DFT results

Formula  Case  Method  Remark  d_min(N_ads-Ta_surf) [Å]  d_min(Sn_ads-N_surf) [Å]  d_min(H_ads-Ta_surf) [Å]  Largest change in Sn-N bond length on adsorption [Å]  Largest change in C-H bond length on adsorption [Å]  Largest change in C-N bond length on adsorption [Å]
Sn(NMe2)4 adsorbed on bare cubic TaN(100), distorted  molecularly adsorbed at 0.65 per nm²  r2SCAN+rVV10  the thin slab distorts; the surface is metastable, as it has a lower form; at best metastable, as a reacted form is lower in r2SCAN+rVV10  2.30  2.27  2.25  0.178  0.042  0.026